Simulation summary

| Crystal | Symmetry | Theory | Density of states at the Fermi level with spin-orbit coupling [per eV per atom] |
|---|---|---|---|
| SrHfPt₂ | No. 123 | r2SCAN | 0.53 |